{"formula": "hexagonal SrIr3B2", "sg": "#191", "xc": "GGA-PBEsol", "PBEsol orientation-averaged coefficient of linear thermal expansion α at room temperature in the full quasiharmonic approximation [ppm/K]": 7.7, "PBEsol share of the thermal expansion from γ > 0 modes offset by γ < 0 modes at room temperature [%]": 0.0}